1. unfunctionalized TiN(100), ordered monolayer of the sulfonic acid C4H10O3S (R-SO3H → RSO3* + ½ H2, R = butyl), Γ = 3.74 molecules nm⁻², 1/cell: BEEF-vdW on rev-vdW-DF2 geometries (remark: this kind of calculation missed its lab check; such changes were mostly too negative) ΔΦ 1.20 eV
2. bare Pt(111), ordered monolayer of the phosphonic acid C12H27O3P (R-PO(OH)2 → RPO3H* + ½ H2, R = dodecyl), 5 molecules per nm², 1 per cell: r2SCAN+rVV10 on rev-vdW-DF2 geometries (remark: this kind of calculation missed its lab check; such changes were mostly too negative; includes a rearrangement of the surface) ΔΦ -2.30 eV
3. bare monoclinic ZrO2(001), ordered monolayer of the amine C12H27N (R-NH2 → RNH2*, R = dodecyl), 3.73 molecules per nm², 1 per cell: optB88-vdW on rev-vdW-DF2 geometries (remark: this kind of calculation missed its lab check; such changes were mostly too negative; the surface may rebuild to a lower form) coating-induced work function change Δφ from the vacuum level shift under flat-band conditions -2.33 eV
4. pristine (111) facet of Ni, ordered monolayer of the thiol C6H6S (R-SH → RS* + ½ H2, R = phenyl), Γ = 3.85 molecules nm⁻², 2/cell: BEEF-vdW on rev-vdW-DF2 geometries (remark: this kind of calculation missed its lab check; such changes were mostly too negative; a ring has leant over, and binds through its carbons) ΔΦ -1.52 eV
5. clean wurtzite ZnO(10-10), ordered monolayer of the carboxylic acid C7HF5O2 (R-COOH → RCOO* + H*, R = pentafluorophenyl, H* on a surface anion), Γ = 2.98 molecules nm⁻², 1/cell: optB88-vdW on rev-vdW-DF2 geometries (remark: this kind of calculation missed its lab check; such changes were mostly too negative) coating-induced work function change Δφ from the vacuum level shift under flat-band conditions 0.07 eV
6. bare GaN(10-10), ordered monolayer of the carboxylic acid C8H8O2 (R-COOH → RCOO* + H*, R = benzyl, H* on a surface anion), 2.43 molecules per nm², 2 per cell: optB88-vdW on rev-vdW-DF2 geometries (remark: this kind of calculation missed its lab check; such changes were mostly too negative) coating-induced work function change Δφ from the vacuum level shift under flat-band conditions -1.25 eV
7. bare Rh(111), ordered monolayer of the alcohol C10H5F17O (R-OH → RO* + ½ H2, R = 1H,1H,2H,2H-perfluorodecyl), 2.3 molecules per nm², 1 per cell: BEEF-vdW on rev-vdW-DF2 geometries (remark: this kind of calculation missed its lab check; such changes were mostly too negative) ΔΦ 0.06 eV
8. pristine (110) facet of Ta, ordered monolayer of the sulfonic acid C6H6O3S (R-SO3H → RSO3* + ½ H2, R = phenyl), Γ = 5.21 molecules nm⁻², 2/cell: BEEF-vdW on rev-vdW-DF2 geometries (remark: this kind of calculation missed its lab check; such changes were mostly too negative; a packing with broken molecules is lower, so the layer may not last) ΔΦ -2.75 eV
9. bare rutile TiO2(110), ordered monolayer of the thiol C6H6S (R-SH → RS* + H*, R = phenyl, H* on a surface anion), 3.49 molecules per nm², 2 per cell: r2SCAN+rVV10 on rev-vdW-DF2 geometries (remark: this kind of calculation missed its lab check; sensitive to the slab's thickness; such changes were mostly too negative; protons moved, so the layer isn't quite the equation's product) coating-induced work function change Δφ from the vacuum level shift under flat-band conditions -1.03 eV
10. bare MgO(100), ordered monolayer of the carboxylic acid C11H5F17O2 (R-COOH → RCOO* + H*, R = 1H,1H,2H,2H-perfluorodecyl, H* on a surface anion), 3.25 molecules per nm², 2 per cell: r2SCAN+rVV10 on rev-vdW-DF2 geometries (remark: this kind of calculation missed its lab check; such changes were mostly too negative) coating-induced work function change Δφ from the vacuum level shift under flat-band conditions 2.49 eV
11. bare Cu(110), ordered monolayer of the amine C8H19N (R-NH2 → RNH2*, R = octyl), 3.72 molecules per nm², 1 per cell: optB88-vdW on rev-vdW-DF2 geometries (remark: this kind of calculation missed its lab check; such changes were mostly too negative; noisy by about 0.05 eV; a thicker slab binds a little more weakly) ΔΦ -2.09 eV
12. pristine (111) facet of Al, ordered monolayer of the sulfonic acid C6H6O3S (R-SO3H → RSO3* + ½ H2, R = phenyl), Γ = 4.84 molecules nm⁻², 2/cell: r2SCAN+rVV10 on rev-vdW-DF2 geometries (remark: this kind of calculation missed its lab check; such changes were mostly too negative; a thicker slab binds a little more weakly) ΔΦ -2.16 eV